- Na3SeS2 (P321), (11-20) surface: r2SCAN+rVV10 (remark: may be polar) surface energy 0.48 J/m²